Computed values

orthorhombic Pb2ZrHfO6 in Pmm2, No. 25 / MACE-MPA-0 (machine-learned potential) / wavenumber of the lowest-lying optical phonon at the Brillouin zone centre (negative if imaginary): -58.08 cm^-1
rhombohedral ZnTlGaO4 in R3m, No. 160 / DFT (PBEsol) (remark: doubtful) / hole effective mass m_h* harmonically averaged over directions: 0.577 m0
orthorhombic Sn2Si5 in Imma, No. 74 / DFT (PBE) / atomic volume: 23.6 Å³ per atom
rhombohedral Zn2SSe in R-3m, No. 166 / MACE-MPA-0 (machine-learned potential) / wavenumber of the lowest-lying optical phonon at the Brillouin zone centre (negative if imaginary): -68.80 cm^-1
tetragonal BaSrSbCl in P4/mmm, No. 123 / PET-OMat-S (machine-learned potential) / wavenumber of the lowest-lying optical phonon at the Brillouin zone centre (negative if imaginary): 22.18 cm^-1
HfZrCl8 in P2 / DFT (PBE) (remark: doubtful: it includes the strain energy of another functional's geometry) / formation energy: -1.86 eV atom⁻¹
γ-molybdenum monocarbide, shear strain of +1.5% between the [1-100] and [11-20] directions / DFT (PBE) / DOS within ~0.2 eV of E_F: 0.213 states/eV per atom / Fermi-surface average of v_F: 5.578 10⁵ m/s / strain energy: 1.449 meV/atom / shear stress: 2.950 GPa
monoclinic Sn3GeSi2N8 in C2, No. 5 / WC (remark: doubtful: it includes the strain energy of another functional's geometry) / formation energy: -0.33 eV atom⁻¹